Simulation summary

[r2SCAN] La₂ScIr₄Ga₃ [P-4m2]: number of 5d electrons per iridium atom in filled states = 8.1, occupied Ir 5d band center relative to the Fermi level = -2.59 eV, number of 4s electrons per gallium atom in filled states = 1.2, occupied Ga 4s band center relative to the Fermi level = -7.11 eV, number of 4p electrons per gallium atom in filled states = 2.2, occupied Ga 4p band center relative to the Fermi level = -3.18 eV
[r2SCAN] SrCa₄Co₂N₄ [P4/ncc]: number of 3d electrons per cobalt atom in filled states = 7.6, Co 3d-band center vs. VBM (occupied states) = -1.75 eV, number of 2p electrons per nitrogen atom in filled states = 4.7, N 2p-band center vs. VBM (occupied states) = -2.37 eV
[r2SCAN] Mn2Co2GeSi [Pmc21]: number of 4p electrons per germanium atom in filled states = 3.3, occupied Ge 4p band center relative to the Fermi level = -4.30 eV, number of 3p electrons per silicon atom in filled states = 3.2, occupied Si 3p band center relative to the Fermi level = -4.38 eV
[r²SCAN+rVV10] C9H4Cl6O4 [P21]: number of 3p electrons per chlorine atom in filled states = 5.0, Cl 3p-band center vs. VBM (occupied states) = -2.91 eV
[r2SCAN] Co₃Au₂Ga₈ [Cmmm]: number of 3d electrons per cobalt atom in filled states = 8.0, occupied Co 3d band center relative to the Fermi level = -1.77 eV, number of 5d electrons per gold atom in filled states = 9.5, occupied Au 5d band center relative to the Fermi level = -5.65 eV, number of 4s electrons per gallium atom in filled states = 1.1, occupied Ga 4s band center relative to the Fermi level = -7.04 eV
[r2SCAN] RuPt₅ [C2/m]: number of 4d electrons per ruthenium atom in filled states = 7.1, occupied Ru 4d band center relative to the Fermi level = -2.96 eV, number of 5d electrons per platinum atom in filled states = 8.9, occupied Pt 5d band center relative to the Fermi level = -3.62 eV
[r²SCAN+rVV10] CaNi₄Bi₁₂ [Im-3]: number of 3d electrons per nickel atom in filled states = 8.9, occupied Ni 3d band center relative to the Fermi level = -2.10 eV, number of 6s electrons per bismuth atom in filled states = 1.9, occupied Bi 6s band center relative to the Fermi level = -11.10 eV, number of 6p electrons per bismuth atom in filled states = 3.3, occupied Bi 6p band center relative to the Fermi level = -3.05 eV
[r2SCAN] CrFeB [Pnma]: number of 3d electrons per chromium atom in filled states = 5.1, occupied Cr 3d band center relative to the Fermi level = -2.37 eV, number of 3d electrons per iron atom in filled states = 6.7, occupied Fe 3d band center relative to the Fermi level = -2.96 eV, number of 2p electrons per boron atom in filled states = 2.7, occupied B 2p band center relative to the Fermi level = -4.23 eV
[r2SCAN] LaYIn₂ [Fm-3m]: number of 5d electrons per lanthanum atom in filled states = 2.4, occupied La 5d band center relative to the Fermi level = -2.06 eV, number of 4f electrons per lanthanum atom in filled states = 0.2, occupied La 4f band center relative to the Fermi level = -1.04 eV, number of 4d electrons per yttrium atom in filled states = 1.9, occupied Y 4d band center relative to the Fermi level = -1.76 eV
[r2SCAN] quaternary Heusler MnCoNiSn: number of 3d electrons per manganese atom in filled states = 5.6, occupied Mn 3d band center relative to the Fermi level = -3.08 eV, number of 3d electrons per cobalt atom in filled states = 7.9, occupied Co 3d band center relative to the Fermi level = -2.57 eV, number of 3d electrons per nickel atom in filled states = 8.9, occupied Ni 3d band center relative to the Fermi level = -2.66 eV
[r²SCAN+rVV10] NiPS₃ [R-3]: number of 3d electrons per nickel atom in filled states = 8.5, Ni 3d-band center vs. VBM (occupied states) = -2.20 eV, number of 3p electrons per phosphorus atom in filled states = 2.9, number of 3p electrons per sulfur atom in filled states = 4.6, S 3p-band center vs. VBM (occupied states) = -3.18 eV
[r²SCAN+rVV10] C₁₈H₂₄N₆NiS₄ [C2]: number of 2p electrons per nitrogen atom in filled states = 3.5, N 2p-band center vs. VBM (occupied states) = -5.80 eV, number of 1s electrons per hydrogen atom in filled states = 0.7, H 1s-band center vs. VBM (occupied states) = -6.56 eV, number of 3d electrons per nickel atom in filled states = 8.6, Ni 3d-band center vs. VBM (occupied states) = -1.33 eV
[r²SCAN+rVV10] C₁₃H₁₅O₄P [P2₁]: number of 2p electrons per carbon atom in filled states = 2.9, C 2p-band center vs. VBM (occupied states) = -4.94 eV, number of 1s electrons per hydrogen atom in filled states = 0.6, H 1s-band center vs. VBM (occupied states) = -5.92 eV, number of 3p electrons per phosphorus atom in filled states = 1.3, P 3p-band center vs. VBM (occupied states) = -6.79 eV
[r2SCAN] Rh₂MnGe [P4/mmm]: number of 4p electrons per germanium atom in filled states = 2.8, occupied Ge 4p band center relative to the Fermi level = -4.80 eV
[r²SCAN+rVV10] Ba₂Mg₂Bi₂Sb [C2/m]: number of 5s electrons per antimony atom in filled states = 1.8, Sb 5s-band center vs. VBM (occupied states) = -8.55 eV, number of 5p electrons per antimony atom in filled states = 4.9, Sb 5p-band center vs. VBM (occupied states) = -1.53 eV
[r2SCAN] TlGeSbO₆ [P-31c]: number of 2p electrons per oxygen atom in filled states = 5.0, O 2p-band center vs. VBM (occupied states) = -2.23 eV